- MgSn₂CdS₄ [Cmmm], at p = 4 GPa: r²SCAN D(E) averaged from about 0.2 eV below to about 0.2 eV above E_F 0.130 states/eV per atom